DFT results

formula & space group & case & method & remark & result \\
\hline
SnSi4C3Ge2 & P3m1, trigonal & - & GFN1-xTB (tight binding) & without LO-TO splitting & ω_max(Γ) 715 cm^-1 \\
SrSnTi2O6 (strontium tin titanium oxide) & P4/mmm, tetragonal & - & HSE06 & - & theoretical Eg (direct) 2.685 eV \\
FeCoSi (iron cobalt silicide) & P-3m1, trigonal & - & PBE & - & average volume per atom 11 Å³/atom \\
InGa3Al2Sb6 & Cm & -0.8% uniaxial strain along [010] & PET-MAD-S 1.6 (machine-learned potential) & - & average volume per atom 30 Å³/atom \\
AgCuO2 (silver copper oxide) & C2/m, monoclinic & - & PBE+rVV10L & - & theoretical band gap Eg 0.0 eV \\
GeSi3C3Sn & C2, monoclinic & +1.5% isotropic strain within the (001) plane & optB88-vdW & - & harmonic mean of the directional hole effective masses 0.489 m₀ \\
titanium orthosilicate (TiSiO4) & Cmmm, orthorhombic & - & PBE & - & harmonic mean of the directional hole effective masses 1.938 m₀ \\
Cd3SnS4 (cadmium tin sulfide) & Pm-3m, cubic & - & PBE & - & theoretical band gap Eg 0.0 eV \\
Co-Ni-Ag compound Co2NiAg & I4/mmm, tetragonal & - & EAM (force field) & - & B0 147 GPa \\
WMoS2Te2 & P3m1, trigonal & +3% isotropic strain within the (0001) plane & PET-OMat-S+D3(BJ) (machine-learned potential) & without LO-TO splitting & ω_max(Γ) 402 cm^-1 \\
Cu-Sn compound CuSn3 & C2/m, monoclinic & under 6 GPa pressure & PBEsol & - & N(E) within ~0.2 eV of EF 0.432 states/eV per atom \\
GeSi2O6 & C2, monoclinic & - & LDA & - & average volume per atom 12 Å³/atom \\
Sr2ZrSnO6 (strontium zirconium tin oxide) & I4/m, tetragonal & - & SevenNet-l3i5 (machine-learned potential) & - & formation energy per atom -2.7 eV atom⁻¹ \\
NiAs2V2O8 & P21/c, monoclinic & - & PBE+U & - & largest local magnetic moment (spin contribution) 2.700 μB \\
ZrPCl & P3m1, trigonal & +1.2% isotropic strain within the (0001) plane & HSE06 & - & theoretical band gap Eg 2.5 eV \\
α-GeTe & R3m & +1.5% biaxial strain in the (0001) plane & PET-OMAD-S (machine-learned potential) & - & strain-induced change in total energy 2.627 meV/atom; mean in-plane normal stress in the tension-positive convention 1.067 GPa \\
NaCuInGaO4 & P3m1, trigonal & - & SevenNet-0 (machine-learned potential) & - & formation energy per atom -1.3 eV atom⁻¹ \\
Mg2CdSnS4 & Pmm2 & - & rev-vdW-DF2 & - & ρ_calc 3.418 g cm⁻³; mean nearest-neighbour distance 2.538 Å; a 7.009 Å; length of lattice vector b 7.028 Å; unit-cell parameter c 4.023 Å; S-site bond length averaged over the 4 nearest neighbours 2.599 Å \\
Ba2ZrTiO6 (barium zirconium titanium oxide) & P4/mmm, tetragonal & -2% isotropic strain within the (001) plane & SevenNet-0 (machine-learned potential) & - & strain-induced change in total energy 11.74 meV/atom; mean in-plane normal stress in the tension-positive convention -6.826 GPa \\
TiSiC2 & Cm & +1.6% biaxial strain in the (001) plane & PBE & - & a 37.45 Å; length of lattice vector b 3.260 Å; unit-cell parameter c 5.541 Å; ρ_calc 3.438 g cm⁻³; mean nearest-neighbour distance 1.944 Å; distance from carbon to the closest atom in its first coordination shell 1.879 Å \\
HfTe2 & P-3m1 & at 4 GPa & r2SCAN+rVV10 & - & average volume per atom 28 Å³/atom \\
Y2ScInN4 (yttrium scandium indium nitride) & R3m, rhombohedral & - & SevenNet-l3i5 (machine-learned potential) & - & formation energy per atom -1.3 eV atom⁻¹ \\
In5BN6 & P31m, trigonal & - & LDA & - & theoretical band gap Eg 0.2 eV \\
Ta-Mo compound Ta5Mo3 & R32, rhombohedral & - & PET-OMat-S (machine-learned potential) & - & formation energy per atom 0.0 eV atom⁻¹ \\